* orthorhombic SrTa2Sb2O9 [Fmm2]: DFT-r2SCAN volume 13.9 Å³ per atom
* monoclinic Ag2CdSnSe2S2 [C2]: r²SCAN+rVV10 shear modulus 12 GPa, Young's modulus 35 GPa
* orthorhombic Ge2ON2 [Cmc21]: DFT-HSE06 theoretical band gap 4.43 eV
* monoclinic Nb12O29(20-1) surface [C2/m]: DFT-r2SCAN surface energy 0.79 J/m²
* tetragonal SrCu2Sb2(100) surface [P4/nmm]: r²SCAN+rVV10 surface energy 0.81 J/m²
* tetragonal WSi2 [I4/mmm], dilute Cr solute: DFT-PBEsol heat of solution of Cr on W's site -1.19 eV, heat of solution of Cr on W's site at saturation 0.26 eV, change of volume by one atom of Cr on W's site -4.2 Å³
* FeIrO4 [Cmmm]: DFT-r2SCAN shear modulus 92 GPa, Young's modulus 243 GPa
* rhombohedral Sc2Cu17(02-21) surface [R-3m]: DFT-r2SCAN surface energy 1.62 J/m²
* tetragonal Ca3SnTe4 [P4/mmm], neutral Sn-site vacancy: DFT-r2SCAN change of the net moment by a vacancy 0.00 μB
* triclinic LiAg15Al16Se8S24(112) surface [P1]: DFT-r2SCAN surface energy 0.53 J/m²
* monoclinic MgTi2O2(PO4)2 [P21/c]: DFT-HSE06 formation energy -2.83 eV per atom
* pyrite-type GeN2, vanadium substitutional on Ge: r²SCAN, against HSE06's band edges defect's donor level, below the conduction-band bottom 3.57 eV, defect's acceptor level, above the valence-band top 1.01 eV, defect's deepest level, from the nearer band edge 1.10 eV
* η2-CuAl [C2/m]: r²SCAN+rVV10 density 5.53 g/cm³, energy above competing phases -15 meV/atom, cohesive energy 4.17 eV/atom, states at Fermi level 0.19 per eV per atom; vs experiment: density = 5.31 g/cm³ (η)
* orthorhombic GdMnB4(211) surface [Pbam]: RPBE adsorption energy of N by RPBE -1.22 eV
* monoclinic Hg12Cd11VO24 [C2/m]: r²SCANh density 8.81 g/cm³, energy above competing phases 53 meV/atom
* tetragonal La2Sc2O [P4/mmm]: DFT-r2SCAN density 5.27 g/cm³, energy above competing phases 3 meV/atom, cohesive energy 5.03 eV/atom, states at Fermi level 0.65 per eV per atom